compound, symmetry, system, theory, remark, "transverse Lorentz-force magnetoresistance Δρ/ρ (mean over three axes, B × MFP = 100 T nm) [%]", "transverse Lorentz-force magnetoresistance Δρ/ρ (mean over three axes, B × MFP = 1000 T nm) [%]", "longitudinal orbital magnetoresistance Δρ/ρ at Bℓ = 100 T nm, averaged over three axes [%]", "longitudinal orbital magnetoresistance Δρ/ρ at Bℓ = 1000 T nm, averaged over three axes [%]"
Mg2Cu, Fddd, "r2SCAN structure, axes a < b < c", PBEsol + Boltzmann transport with a constant mean free path, not checked against measurements, 4.4, 89, 2.2, 34
YCuAs2, P4/nmm, r2SCAN structure, LAK + Boltzmann transport with a constant mean free path, not checked against measurements, 1.1, 46, 0.33, 4.3
tetragonal Ca4In2N, I4_1/amd, relaxed using the r2SCAN functional, r2SCAN + spin-orbit coupling + Boltzmann transport with a constant mean free path, not checked against measurements, 1.7, 44, 0.089, 0.95
cubic Ni2Zn3Si, Fd-3m, relaxed using the r2SCAN functional, HSE06 + Boltzmann transport with a constant mean free path, not checked against measurements, 3.5, 49, 2.1, 34